DFT results

## ordered Sr0.2Ca0.8O [C2/m]
r2SCAN+D3(BJ)-ATM results
average volume per atom: 14.3 A^3/atom